{"compound": "RbAgF4", "space_group": "I4/mcm", "method": "r²SCAN", "V/N [Å^3/atom]": 18.3}